1. α-Al2O3, pair made of a gallium-for-aluminum substitution and an aluminum vacancy (Ga(Al)–V(Al)), charge -2, spin 1/2, about C1 symmetry, nucleus: O with 3 Al at 1.86 to 2.00 Å, with the most spin: r2SCAN on HSE06 geometries (remark: in a test radical the isotropic part was over 25% off the all-electron value) ¹⁷O isotropic hyperfine coupling constant -90.8 MHz, ¹⁷O anisotropic HFCC A_aniso (A∥ = A_iso + 2A_aniso) -109 MHz
2. ZrHfO4 (Pc, no. 7), pair made of a lanthanum-for-hafnium substitution and an oxygen vacancy (La(Hf)–V(O)), polar orthorhombic phase, Hf and Zr in alternate (001) planes, charge -2, spin 1/2, on the O site with 2 Hf and 1 Zr at a mean 2.11 Å, about C1 symmetry, nucleus: O with 2 Hf at 2.06 to 2.16 Å and 1 Zr at 2.12 Å, 4.78 Å from the atom with the most spin: r2SCAN on HSE06 geometries (remark: in a test radical the isotropic part was over 25% off the all-electron value) ¹⁷O isotropic hyperfine coupling constant -9.29 MHz, ¹⁷O anisotropic HFCC A_aniso (A∥ = A_iso + 2A_aniso) -2.16 MHz
3. m-ZrO2, pair made of a magnesium-for-zirconium substitution and an oxygen vacancy (Mg(Zr)–V(O)), charge -1, spin 1/2, on the O site with 3 Zr at a mean 2.09 Å, about C1 symmetry, nucleus: O with 3 Zr at 2.09 to 2.24 Å and 1 Mg at 2.36 Å, 4.46 Å from the atom with the most spin: r2SCAN on HSE06 geometries (remark: in a test radical the isotropic part was over 25% off the all-electron value) ¹⁷O isotropic hyperfine coupling constant -11.7 MHz, ¹⁷O anisotropic HFCC A_aniso (A∥ = A_iso + 2A_aniso) -4.08 MHz
4. rutile GeO2 (P42/mnm), F on O's site next to a vacancy of O, charge 0, spin 1/2, about C2v symmetry, nucleus: O with 3 Ge at 1.87 to 1.98 Å, 1.98 Å from the atom with the most spin, mean of 2 alike: DD-PBE0 on HSE06 geometries ¹⁷O isotropic hyperfine coupling constant -16.8 MHz, ¹⁷O anisotropic HFCC A_aniso (A∥ = A_iso + 2A_aniso) -1.93 MHz, electric quadrupole interaction constant eQV_zz/h of O-17 8.20 MHz, atomic spin population (Voronoi partitioning) 0.011 electrons
5. monoclinic HfO2 (P21/c), Si on Hf's site next to Si on Hf's site, charge -1, spin 1/2, about C1 symmetry, nucleus: O with 1 Si at 1.70 Å and 2 Hf at 2.11 to 2.15 Å, 1.7 Å from the atom with the most spin: HSE (remark: this charge is never the stable one) ¹⁷O isotropic hyperfine coupling constant -30.1 MHz, ¹⁷O anisotropic HFCC A_aniso (A∥ = A_iso + 2A_aniso) -8.23 MHz, electric quadrupole interaction constant eQV_zz/h of O-17 2.44 MHz, quadrupole asymmetry parameter 0.78, atomic spin population (Voronoi partitioning) 0.048 electrons, PAW-sphere s spin population of the atom 0.004 electrons
6. α-quartz SiO2, pair made of a tin-for-silicon substitution and a copper interstitial defect (Sn(Si)–Cu(i)), charge 0, spin 1/2, about C1 symmetry, nucleus: O with 1 Si at 1.60 Å and 1 Sn at 1.96 Å, 1.96 Å from the atom with the most spin: r2SCAN on HSE06 geometries (remark: this charge is never the stable one; in a test radical the isotropic part was over 25% off the all-electron value) ¹⁷O isotropic hyperfine coupling constant -74.1 MHz, ¹⁷O anisotropic HFCC A_aniso (A∥ = A_iso + 2A_aniso) -17.0 MHz
7. rutile TiO2 (P42/mnm, no. 136), pair made of a fluorine-for-oxygen substitution and a fluorine-for-oxygen substitution (F(O)–F(O)), charge +1, spin 1/2, about C1 symmetry, nucleus: O with 3 Ti at 1.86 to 2.04 Å, 2.04 Å from the atom with the most spin: HSE (remark: this charge is never the stable one) ¹⁷O isotropic hyperfine coupling constant 5.59 MHz, ¹⁷O anisotropic HFCC A_aniso (A∥ = A_iso + 2A_aniso) -2.45 MHz, atomic spin population (Voronoi partitioning) 0.015 electrons, PAW-sphere s spin population of the atom -0.001 electrons, integrated p spin density inside the atomic PAW sphere -0.007 electrons
8. β-Ga2O3 (C2/m, no. 12), pair made of a germanium-for-gallium substitution and a zinc-for-gallium substitution (Ge(Ga)–Zn(Ga)), charge +1, spin 1/2, on the Ga site with 4 O at a mean 1.84 Å and the Ga site with 4 O at a mean 1.84 Å, about C1 symmetry, nucleus: O with 2 Ga at 1.91 to 2.03 Å and 1 Zn at 2.01 Å, with the most spin: HSE ¹⁷O isotropic hyperfine coupling constant -69.5 MHz, ¹⁷O anisotropic HFCC A_aniso (A∥ = A_iso + 2A_aniso) -112 MHz, electric quadrupole interaction constant eQV_zz/h of O-17 -9.71 MHz, quadrupole asymmetry parameter 0.31, atomic spin population (Voronoi partitioning) 0.716 electrons, PAW-sphere s spin population of the atom 0.014 electrons